Relaxed structures from a DFT study of an O vacancy near the interface of SiO2 on the polar faces of Al0.25Ga0.75N

They can include metastable forms and reference structures, such as a clean host or a free molecule. Learned potentials proposed many of the starting structures, and made any amorphous part.

A reaction's end (Al20Ga59H7N75O72Si33, charge +1), relaxed in r2SCAN:
266
Lattice="11.4786 0 0 -0.4415 11.4701 0 0.8757 -0.6175 24.9292" pbc="T T T"
N 2.281 8.814 0.427
N 8.481 7.158 0.479
N 4.605 11.046 0.566
N 9.39 4.135 0.669
N 6.229 4.872 0.73
N 3.284 5.695 0.704
N 0.148 6.423 0.697
N 5.409 7.914 0.668
N 1.862 0.393 0.843
N 7.21 1.882 0.849
N 1.019 3.37 0.834
N 10.737 9.547 0.824
N 7.771 10.307 0.814
N 10.356 1.107 0.913
N 4.12 2.674 0.936
Ga 8.018 5.383 1.248
Ga 10.283 7.693 1.226
Ga 4.078 9.28 1.203
Ga 6.774 0.064 1.338
Ga 3.726 0.828 1.301
Ga 11.141 4.675 1.334
Ga 1.911 7.008 1.262
Ga 7.203 8.498 1.3
Al 1.037 10.043 1.269
Al 0.578 1.632 1.448
Ga 8.997 2.371 1.398
Ga 2.773 3.951 1.415
Al 5.008 6.153 1.365
Al 9.468 10.832 1.432
Ga 5.895 3.148 1.489
N 8.023 5.428 3.232
N 1.961 6.99 3.245
N 10.263 7.7 3.201
N 7.147 8.464 3.244
N 4.093 9.205 3.205
N 1.088 9.961 3.185
N 6.761 0.065 3.287
N 3.712 0.832 3.272
N 0.612 1.621 3.309
N 8.961 2.383 3.338
N 2.795 3.975 3.348
N 11.158 4.667 3.275
N 4.995 6.197 3.265
N 9.43 10.772 3.3
N 5.897 3.184 3.4
Ga 1.936 0.306 3.868
Ga 10.311 1.102 3.924
Ga 4.109 2.631 3.936
Ga 1.019 3.413 3.938
Ga 9.38 4.188 3.918
Al 6.307 4.954 3.913
Al 3.251 5.725 3.899
Ga 0.152 6.459 3.867
Ga 8.503 7.201 3.883
Al 5.411 7.966 3.855
Al 2.37 8.738 3.871
Ga 10.77 9.48 3.855
Ga 7.647 10.253 3.91
Ga 4.559 10.999 3.907
Ga 7.197 1.851 3.958
N 1.927 0.316 5.814
N 6.315 4.949 5.809
N 3.222 5.732 5.803
N 0.175 6.426 5.842
N 8.512 7.222 5.837
N 5.403 8.003 5.768
N 2.394 8.714 5.799
N 10.763 9.488 5.803
N 10.306 1.089 5.858
N 7.179 1.814 5.894
N 4.103 2.624 5.877
N 0.983 3.421 5.87
N 9.431 4.191 5.864
N 7.61 10.285 5.866
N 4.587 10.984 5.875
Ga 8.968 2.376 6.449
Ga 2.77 3.934 6.449
Al 11.172 4.672 6.448
Al 1.917 6.958 6.414
Ga 10.292 7.717 6.448
Al 4.13 9.23 6.442
Ga 1.046 10.005 6.442
Ga 9.419 10.756 6.441
Al 6.753 0.063 6.475
Ga 3.688 0.816 6.47
Ga 0.606 1.599 6.461
Ga 5.886 3.163 6.48
Ga 8.07 5.439 6.51
Ga 5 6.223 6.494
Ga 7.164 8.481 6.488
N 11.173 4.638 8.337
N 1.92 6.932 8.32
N 6.749 0.079 8.374
N 3.66 0.856 8.432
N 0.639 1.551 8.406
N 8.965 2.363 8.37
N 5.855 3.199 8.437
N 2.8 3.89 8.387
N 10.267 7.74 8.398
N 4.169 9.202 8.36
N 1.058 10.063 8.409
N 9.427 10.74 8.383
N 8.029 5.418 8.465
N 5.052 6.218 8.493
N 7.123 8.453 8.457
Al 4.107 2.649 8.934
Ga 0.109 6.434 8.935
Ga 2.371 8.731 8.911
Al 1.94 0.337 9.033
Ga 10.299 1.082 8.955
Ga 7.198 1.88 9.017
Ga 1.022 3.362 9.033
Ga 9.406 4.14 9.023
Ga 3.266 5.655 9.026
Ga 7.642 10.253 8.993
Ga 4.551 11.01 9.017
Al 6.315 4.922 9.124
Ga 8.505 7.214 9.1
Al 5.413 7.978 9.145
Ga 10.773 9.504 9.054
N 4.077 2.693 10.778
N 10.289 1.095 10.865
N 9.424 4.076 10.944
N 0.145 6.458 10.863
N 2.351 8.656 10.851
N 7.676 10.261 10.922
N 1.967 0.351 10.987
N 7.247 1.881 10.968
N 0.983 3.273 10.984
N 3.197 5.687 11.021
N 8.526 7.218 11.046
N 4.519 10.986 11.021
N 6.318 4.9 11.084
N 5.334 8.044 11.147
N 10.82 9.541 11.06
Al 1.869 6.92 11.178
Ga 6.779 0.089 11.53
Ga 3.773 0.958 11.451
Ga 11.196 4.643 11.515
Ga 9.429 10.798 11.461
Al 0.534 1.503 11.561
Al 9.007 2.334 11.556
Ga 5.817 3.056 11.572
Ga 1.164 10.014 11.58
Ga 2.74 3.856 11.655
Ga 8.155 5.384 11.667
Ga 10.321 7.71 11.732
Ga 7.208 8.51 11.694
Al 3.931 9.294 11.652
Ga 4.976 6.174 11.787
O 5.119 2.002 13.043
O 2.601 9.703 13.125
O 11.681 0.886 13.171
H 2.78 3.737 13.174
H 10.531 7.833 13.247
O 6.922 -0.098 13.304
O 9.291 2.084 13.252
O 11.399 5.118 13.26
O 8.698 5.294 13.398
O 7.494 8.881 13.472
O 5.04 5.929 13.614
O 9.057 10.995 13.851
Si 10.271 1.029 13.966
Si 7.474 10.377 14.06
Si 10.098 5.226 14.183
O 3.409 7.683 14.526
Si 5.239 2.293 14.64
Si 2.999 9.228 14.675
O 6.411 3.44 14.794
Si 4.191 6.313 14.923
O 4.313 10.114 14.905
O 3.766 2.734 15.151
O 10.152 3.984 15.215
O 2.992 5.247 15.226
O 10.144 6.525 15.213
O 10.64 1.439 15.493
O 5.65 1.047 15.576
O 1.17 3.229 15.634
O 6.869 10.434 15.585
Si 2.697 3.755 15.79
Si 5.334 10.936 15.848
O 1.92 9.303 15.896
Si 11.091 2.936 15.974
O 7.804 5.571 15.973
Si 7.146 4.051 16.098
O 5.071 6.534 16.317
Si 8.955 6.699 16.261
O 8.629 8.323 16.391
O 8.162 2.971 16.744
O 10.994 9.528 16.758
O 5.967 4.246 17.201
Si 9.449 9.455 17.195
Si 1.058 9.187 17.286
O 4.819 10.593 17.337
O 2.955 3.801 17.368
O 10.672 3.063 17.555
O 8.697 10.812 17.6
Si 5.573 5.743 17.673
O 9.442 6.413 17.813
Si 9.124 2.972 18.053
O 1.54 10.425 18.256
O 6.891 6.29 18.518
Si 3.066 4.654 18.71
O 4.363 5.635 18.725
H 9.812 7.872 18.748
O 1.788 5.669 18.809
O 9.664 8.853 18.796
Si 5.338 -0.388 18.872
Si 8.467 0.089 18.922
O 8.932 1.619 18.904
Si 8.396 5.807 18.934
O 8.649 4.216 18.998
O 6.896 -0.022 19.067
O 4.479 0.98 19.076
Si 1.352 7.21 19.116
Si 1.704 -0.398 19.733
O 3.253 3.481 19.806
O 4.422 9.823 19.795
O 2.072 1.161 19.905
O 2.585 7.91 19.892
O 11.163 10.803 20.004
Si 3.534 1.902 20.052
O 11.523 6.985 20.131
Si 9.909 9.856 20.218
O 8.611 10.767 20.222
O 8.904 6.518 20.296
Si 3.255 9.152 20.706
O 2.098 10.282 20.859
Si 10.208 7.096 21.084
O 10.031 8.704 21.286
O 4.301 1.911 21.469
O 5.76 -0.256 22.058
O 3.624 8.62 22.193
Si 5.216 1.165 22.563
O 10.128 6.444 22.568
O 6.139 8.631 23.139
O 5.353 4.189 23.205
O 1.544 7.288 23.208
O 6.428 1.931 23.329
O 11.473 4.263 23.262
O 2.752 4.683 23.321
O 10.189 1.903 23.354
O 8.777 4.102 23.36
O 7.394 6.251 23.371
O 1.528 0.846 23.463
O 4.666 6.602 23.524
O 8.753 8.312 23.529
Si 2.695 8.351 23.53
O 10.314 10.346 23.549
Ga 5.994 10.374 23.507
O 7.746 10.886 23.525
O 2.017 9.841 23.642
O 4.105 0.658 23.704
Ga 7.013 3.703 23.716
Ga 1.193 5.546 23.683
Si 8.949 6.725 23.68
Si 10.202 3.446 23.783
Si 4.2 5.061 23.833
Si 6.138 7.229 23.822
Ga 11.265 0.579 23.875
Si 2.704 -0.073 24.013
Si 8.852 9.843 23.975
H 1.924 2.742 24.738
H 11.559 9.018 24.732
H 8.052 1.237 24.753
H 5.086 2.097 24.852

A reaction's end (Al20Ga59H7N75O72Si33, charge +1), relaxed in r2SCAN:
266
Lattice="11.4786 0 0 -0.4415 11.4701 0 0.8757 -0.6175 24.9292" pbc="T T T"
N 2.233 8.716 0.327
N 8.421 7.123 0.5
N 4.575 10.975 0.543
N 9.36 4.093 0.622
N 0.114 6.397 0.583
N 6.197 4.806 0.711
N 3.267 5.629 0.675
N 5.364 7.841 0.66
N 1.819 0.284 0.769
N 7.182 1.828 0.835
N 0.99 3.309 0.789
N 10.696 9.479 0.789
N 7.73 10.242 0.801
N 10.329 1.057 0.878
N 4.077 2.601 0.902
Ga 7.98 5.326 1.235
Ga 1.889 6.931 1.222
Ga 10.224 7.642 1.202
Ga 4.061 9.219 1.185
Al 0.994 9.958 1.223
Ga 6.744 0.013 1.321
Ga 3.681 0.754 1.255
Ga 11.108 4.617 1.29
Ga 7.155 8.453 1.313
Al 0.556 1.559 1.397
Ga 8.972 2.32 1.366
Ga 2.744 3.881 1.389
Al 4.985 6.085 1.359
Al 9.432 10.783 1.398
Ga 5.857 3.081 1.47
N 1.06 9.906 3.138
N 3.677 0.786 3.231
N 11.133 4.633 3.224
N 7.992 5.383 3.211
N 4.967 6.151 3.25
N 1.93 6.943 3.193
N 10.235 7.649 3.165
N 7.112 8.424 3.242
N 4.06 9.158 3.175
N 6.731 0.028 3.267
N 0.592 1.576 3.262
N 8.937 2.348 3.305
N 2.768 3.932 3.314
N 9.4 10.732 3.267
N 5.864 3.142 3.377
Ga 1.908 0.259 3.839
Ga 0.123 6.418 3.847
Al 5.379 7.921 3.848
Al 2.338 8.693 3.842
Ga 10.737 9.438 3.824
Ga 10.286 1.065 3.89
Ga 7.171 1.817 3.941
Ga 4.079 2.586 3.915
Ga 0.993 3.37 3.906
Ga 9.354 4.149 3.897
Al 6.278 4.908 3.904
Al 3.224 5.679 3.879
Ga 8.471 7.156 3.869
Ga 7.618 10.219 3.896
Ga 4.528 10.963 3.885
N 1.899 0.289 5.785
N 10.277 1.07 5.821
N 0.959 3.4 5.836
N 9.407 4.17 5.84
N 6.288 4.922 5.796
N 3.196 5.703 5.778
N 0.151 6.401 5.811
N 8.485 7.194 5.816
N 5.376 7.974 5.753
N 2.367 8.682 5.763
N 10.733 9.46 5.766
N 7.584 10.264 5.843
N 7.154 1.799 5.873
N 4.077 2.601 5.852
N 4.561 10.961 5.851
Ga 0.573 1.581 6.433
Ga 8.942 2.356 6.44
Ga 2.748 3.909 6.44
Al 11.147 4.649 6.431
Al 1.894 6.928 6.396
Ga 10.264 7.691 6.431
Al 4.104 9.206 6.42
Ga 1.016 9.974 6.411
Ga 9.395 10.739 6.413
Al 6.732 0.049 6.457
Ga 3.663 0.798 6.451
Ga 5.858 3.142 6.484
Ga 8.04 5.415 6.508
Ga 4.975 6.195 6.493
Ga 7.141 8.46 6.473
N 11.151 4.633 8.314
N 1.901 6.915 8.294
N 4.147 9.192 8.332
N 9.406 10.742 8.344
N 6.736 0.088 8.35
N 3.639 0.856 8.413
N 0.607 1.553 8.372
N 8.939 2.36 8.359
N 5.827 3.201 8.441
N 2.789 3.881 8.38
N 10.24 7.726 8.374
N 7.109 8.45 8.433
N 1.028 10.043 8.371
N 7.997 5.408 8.462
N 5.031 6.208 8.488
Ga 0.088 6.428 8.926
Ga 2.349 8.713 8.882
Al 1.903 0.328 8.961
Ga 10.269 1.075 8.954
Ga 7.172 1.894 9.036
Al 4.092 2.648 8.96
Ga 1.005 3.365 9.017
Ga 9.385 4.139 9.02
Ga 3.248 5.649 9.037
Ga 10.725 9.498 9.027
Ga 7.63 10.256 8.976
Ga 4.546 11.004 8.976
Ga 8.479 7.205 9.099
Al 5.402 7.974 9.13
Al 6.288 4.919 9.163
N 4.066 2.675 10.822
N 0.125 6.465 10.846
N 2.335 8.655 10.824
N 1.919 0.338 10.898
N 10.272 1.109 10.859
N 9.406 4.097 10.932
N 7.672 10.287 10.888
N 7.222 1.927 10.986
N 0.982 3.295 10.958
N 3.185 5.694 11.029
N 8.504 7.227 11.043
N 10.769 9.549 11.021
N 4.526 11.002 10.964
N 6.283 4.923 11.144
N 5.342 8.067 11.103
Al 1.846 6.92 11.189
Ga 3.707 0.907 11.327
Ga 1.112 10.006 11.428
Ga 6.778 0.112 11.491
Al 0.529 1.534 11.507
Ga 11.178 4.649 11.521
Ga 9.409 10.829 11.533
Al 9.001 2.363 11.568
Al 3.952 9.306 11.615
Ga 5.785 3.073 11.702
Ga 2.723 3.862 11.703
Ga 8.146 5.397 11.705
Ga 10.299 7.715 11.725
Ga 7.204 8.548 11.681
Ga 4.95 6.233 11.831
O 2.897 9.71 13.047
O 11.796 1.002 13.145
H 2.748 3.794 13.23
H 10.54 7.854 13.231
O 7.024 0.053 13.257
O 9.396 2.199 13.251
O 5.075 2.301 13.267
O 11.432 5.116 13.252
O 8.755 5.31 13.411
O 7.554 9.007 13.429
O 4.901 6.326 13.667
O 9.176 11.099 13.664
Si 10.397 1.149 13.945
Si 7.582 10.513 13.994
Si 10.153 5.256 14.216
Si 3.195 9.527 14.656
O 4.596 10.279 14.841
Si 5.256 2.534 14.867
O 6.46 3.646 14.939
O 3.343 7.966 15.007
Si 4.184 6.574 15.097
O 10.237 6.582 15.19
O 10.237 4.046 15.286
O 3.043 5.438 15.363
O 10.766 1.524 15.475
O 7.111 10.67 15.538
O 3.889 3.013 15.64
O 2.015 10.164 15.564
O 5.733 1.21 15.675
Si 6.002 -0.369 15.842
O 1.262 3.364 15.871
O 7.916 5.693 16.022
Si 11.165 3.006 16.074
Si 2.721 4.044 16.13
Si 7.238 4.208 16.232
O 5.2 6.697 16.406
Si 9.146 6.748 16.355
O 11.046 9.966 16.503
O 8.884 8.357 16.556
O 8.206 3.068 16.852
Si 1.146 9.78 16.891
H 1.417 8.388 17.267
Si 9.713 9.527 17.327
O 5.155 10.594 17.319
O 6.073 4.43 17.351
O 10.697 3.041 17.639
O 2.669 4.454 17.714
O 8.795 10.813 17.69
Si 5.751 5.959 17.769
O 9.663 6.264 17.82
Si 9.154 2.993 18.172
O 1.582 10.738 18.151
O 7.111 6.453 18.569
O 10.284 9.019 18.777
O 4.564 5.918 18.87
Si 5.188 10.915 18.892
O 8.942 1.624 19.002
Si 8.596 5.861 18.972
Si 8.682 0.032 19.06
O 8.714 4.245 19.131
Si 3.441 4.772 19.092
O 4.75 0.773 19.156
O 7.133 -0.243 19.309
O 4.079 3.366 19.523
Si 1.914 -0.2 19.681
O 4.639 9.58 19.679
O 2.317 1.369 19.795
Si 3.871 1.848 19.979
O 2.51 7.994 20.189
Si 10.295 9.847 20.177
O 2.534 5.368 20.335
O 8.971 10.756 20.311
O 11.491 10.927 20.258
O 9.066 6.552 20.36
O 11.755 6.512 20.695
Si 3.443 9.245 20.697
O 2.489 10.538 20.728
Si 1.855 6.713 20.887
Si 10.323 7.064 21.21
O 10.416 8.675 21.289
O 4.371 1.884 21.51
O 5.818 -0.318 22.015
O 3.812 8.768 22.224
Si 5.23 1.063 22.567
O 10.156 6.425 22.721
O 1.917 7.033 22.652
O 11.454 4.106 23.169
O 5.367 4.168 23.163
O 6.158 8.562 23.162
O 10.129 1.805 23.347
O 8.738 4.009 23.31
O 2.752 4.558 23.323
O 1.509 0.724 23.4
O 6.379 1.846 23.41
O 7.374 6.186 23.388
Si 2.838 8.287 23.433
O 4.615 6.559 23.483
O 8.706 8.282 23.472
O 1.93 9.662 23.548
Ga 5.993 10.306 23.486
O 7.73 10.861 23.538
O 4.092 0.463 23.649
Ga 1.16 5.351 23.639
O 10.303 10.261 23.592
Si 10.152 3.354 23.735
Ga 6.995 3.622 23.702
Si 8.907 6.71 23.711
Ga 11.244 0.506 23.827
Si 4.198 4.99 23.815
Si 6.116 7.156 23.817
Si 2.663 -0.227 23.932
Si 8.82 9.795 23.962
H 8.019 1.178 24.739
H 1.913 2.672 24.693
H 11.49 8.988 24.703
H 5.074 2.032 24.819

A reaction's end (Al20Ga59H7N75O72Si33, charge +1), relaxed in r2SCAN:
266
Lattice="11.4786 0 0 -0.4415 11.4701 0 0.8757 -0.6175 24.9292" pbc="T T T"
N 8.518 7.172 0.487
N 2.328 8.832 0.456
N 4.647 11.072 0.584
N 9.436 4.155 0.682
N 6.266 4.894 0.746
N 3.323 5.714 0.728
N 0.191 6.443 0.717
N 5.443 7.938 0.691
N 10.783 9.565 0.845
N 7.811 10.335 0.848
N 1.911 0.421 0.865
N 10.403 1.129 0.927
N 7.256 1.906 0.865
N 4.164 2.693 0.948
N 1.064 3.392 0.851
Ga 10.324 7.712 1.236
Ga 4.122 9.307 1.224
Ga 3.773 0.85 1.322
Ga 11.186 4.696 1.348
Ga 8.06 5.401 1.252
Ga 1.952 7.03 1.282
Ga 7.246 8.518 1.307
Al 1.084 10.067 1.281
Ga 6.815 0.089 1.354
Ga 9.046 2.392 1.409
Ga 2.818 3.97 1.432
Al 5.049 6.175 1.381
Al 9.517 10.855 1.444
Al 0.624 1.656 1.462
Ga 5.939 3.17 1.498
N 8.079 5.447 3.241
N 10.321 7.722 3.218
N 4.148 9.23 3.229
N 1.145 9.984 3.203
N 6.812 0.089 3.306
N 3.766 0.855 3.295
N 0.668 1.645 3.326
N 11.215 4.69 3.292
N 5.048 6.22 3.285
N 2.016 7.016 3.268
N 7.202 8.484 3.259
N 9.492 10.796 3.316
N 9.019 2.406 3.354
N 5.948 3.205 3.411
N 2.849 3.997 3.367
Ga 1.989 0.327 3.883
Ga 10.369 1.125 3.939
Ga 9.438 4.212 3.929
Al 6.365 4.975 3.917
Al 3.303 5.748 3.915
Ga 0.211 6.48 3.884
Ga 8.562 7.219 3.887
Al 5.466 7.991 3.869
Al 2.427 8.763 3.891
Ga 10.83 9.501 3.87
Ga 7.707 10.276 3.91
Ga 4.614 11.021 3.929
Ga 7.252 1.876 3.963
Ga 4.162 2.655 3.953
Ga 1.073 3.435 3.956
N 1.989 0.336 5.83
N 6.384 4.967 5.813
N 3.279 5.757 5.822
N 8.587 7.239 5.842
N 5.468 8.028 5.79
N 2.463 8.741 5.825
N 10.838 9.51 5.825
N 10.376 1.114 5.878
N 7.244 1.84 5.899
N 4.161 2.65 5.897
N 1.046 3.442 5.89
N 9.503 4.218 5.879
N 0.25 6.447 5.865
N 7.684 10.312 5.869
N 4.649 11.006 5.906
Ga 9.032 2.404 6.449
Al 1.986 6.992 6.442
Ga 9.492 10.779 6.449
Al 6.826 0.089 6.472
Ga 3.742 0.841 6.487
Ga 0.68 1.621 6.484
Ga 5.95 3.183 6.484
Ga 2.827 3.961 6.47
Al 11.242 4.697 6.474
Ga 8.137 5.46 6.516
Ga 5.064 6.234 6.485
Ga 10.368 7.734 6.46
Ga 7.247 8.505 6.468
Al 4.194 9.252 6.472
Ga 1.121 10.031 6.474
N 6.837 0.108 8.371
N 3.719 0.883 8.45
N 0.728 1.57 8.433
N 9.032 2.394 8.37
N 5.922 3.213 8.442
N 2.859 3.925 8.411
N 11.254 4.667 8.37
N 2.003 6.986 8.358
N 10.36 7.754 8.409
N 7.233 8.477 8.429
N 4.249 9.222 8.422
N 9.513 10.766 8.398
N 8.1 5.437 8.475
N 5.124 6.218 8.474
N 1.149 10.091 8.451
Ga 10.379 1.127 8.936
Al 4.167 2.676 8.94
Ga 7.271 1.908 9.021
Ga 9.483 4.162 9.034
Ga 3.333 5.692 9.045
Ga 0.205 6.461 8.978
Ga 2.436 8.768 8.996
Ga 7.722 10.276 8.984
Ga 4.636 11.077 8.995
Al 2.015 0.357 9.116
Ga 1.09 3.377 9.077
Al 6.382 4.933 9.12
Ga 8.599 7.232 9.091
Al 5.547 7.957 9.073
Ga 10.866 9.517 9.062
N 10.356 1.153 10.837
N 4.132 2.716 10.772
N 0.26 6.501 10.91
N 7.772 10.288 10.924
N 7.305 1.908 10.979
N 1.039 3.28 11.043
N 9.498 4.091 10.956
N 3.275 5.727 11.028
N 8.627 7.228 11.032
N 5.527 7.999 11.039
N 2.486 8.732 11.022
N 10.911 9.552 11.046
N 4.629 11.038 10.999
N 2.039 0.369 11.094
N 6.374 4.908 11.085
Al 1.975 6.976 11.3
Al 4.228 9.268 11.292
Ga 9.55 10.837 11.33
Ga 3.856 0.996 11.549
Ga 11.265 4.677 11.544
Ga 6.887 0.114 11.552
Al 0.567 1.491 11.641
Al 9.064 2.351 11.575
Ga 5.862 3.064 11.558
Ga 8.213 5.4 11.634
Ga 2.81 3.884 11.655
Ga 10.405 7.74 11.74
Ga 7.347 8.526 11.693
Ga 5.051 6.184 11.785
Ga 1.183 10.047 11.815
O 5.021 1.917 13.012
O 11.523 0.687 13.157
H 2.877 3.821 13.173
O 6.92 -0.105 13.32
O 9.237 1.975 13.262
O 11.387 5.165 13.29
H 10.524 7.874 13.262
O 8.673 5.275 13.37
O 7.486 8.873 13.479
O 5.01 6.061 13.617
O 1.566 9.652 13.593
Si 10.172 0.935 14.061
Si 10.059 5.252 14.178
Si 7.363 10.331 14.164
O 8.917 10.966 14.284
O 3.234 7.737 14.421
Si 5.116 2.251 14.616
O 6.3 3.388 14.715
Si 2.604 9.201 14.734
O 3.862 10.235 14.765
Si 4.091 6.417 14.892
O 3.658 2.747 15.117
O 10.078 3.999 15.192
O 2.949 5.286 15.191
O 10.047 6.562 15.187
O 5.495 0.993 15.541
O 10.66 1.474 15.511
O 6.481 10.229 15.55
O 1.093 3.318 15.648
H 11.012 9.421 15.653
Si 2.634 3.807 15.78
O 7.657 5.593 15.831
Si 4.996 10.864 15.765
Si 11.021 2.987 15.991
Si 7.013 4.081 16.004
Si 8.847 6.637 16.248
O 1.879 9.081 16.204
O 4.933 6.662 16.304
O 8.514 8.248 16.476
O 10.894 9.424 16.619
O 8.037 3.035 16.685
O 5.801 4.314 17.06
Si 9.303 9.366 17.314
O 4.458 10.551 17.259
O 2.896 3.842 17.355
Si 0.987 9.037 17.543
O 8.52 10.754 17.469
O 10.537 3.105 17.552
Si 5.472 5.803 17.612
O 9.362 6.197 17.72
Si 8.973 2.987 18.016
O 6.817 6.296 18.435
O 1.21 10.387 18.423
Si 3.013 4.662 18.718
O 4.292 5.662 18.703
Si 5.158 -0.407 18.773
Si 8.309 0.049 18.792
O 8.763 1.581 18.768
O 9.903 9.029 18.773
O 6.731 -0.093 18.854
O 1.716 5.651 18.867
Si 8.311 5.778 18.892
O 4.363 0.989 19.025
O 8.465 4.167 19.023
Si 1.258 7.163 19.237
O 3.205 3.475 19.798
O 4.287 9.847 19.77
Si 1.535 -0.374 19.917
O 2.511 7.896 19.946
O 2.017 1.16 20.009
Si 3.485 1.899 20.063
O 8.454 10.764 20.103
O 8.795 6.503 20.245
O 11.457 6.977 20.227
Si 9.804 9.906 20.173
O 11.02 10.95 20.327
Si 3.18 9.157 20.735
O 2.004 10.256 20.944
Si 10.057 7.149 21.03
O 9.827 8.739 21.259
O 4.325 1.91 21.442
O 5.792 -0.241 22.057
O 3.633 8.635 22.2
Si 5.244 1.182 22.55
O 10.052 6.475 22.518
O 5.373 4.209 23.223
O 1.575 7.312 23.247
O 6.135 8.655 23.164
O 6.452 1.954 23.318
O 11.481 4.317 23.268
O 2.776 4.694 23.35
O 10.239 1.925 23.37
O 8.801 4.111 23.386
O 7.393 6.26 23.397
O 8.226 -0.562 23.549
O 1.567 0.857 23.479
Ga 6.031 10.402 23.512
O 4.675 6.625 23.55
O 8.732 8.328 23.594
Si 2.736 8.363 23.559
O 10.354 10.343 23.596
O 4.14 0.683 23.704
Ga 7.036 3.721 23.722
Ga 1.22 5.572 23.697
Si 8.95 6.739 23.686
O 2.065 9.856 23.691
Si 10.235 3.469 23.794
Si 6.152 7.252 23.844
Ga 11.303 0.587 23.878
Si 4.224 5.08 23.856
Si 2.748 -0.053 24.034
Si 8.884 9.86 24.005
H 8.101 1.258 24.768
H 1.972 2.766 24.755
H 11.604 9.038 24.753
H 5.125 2.11 24.863
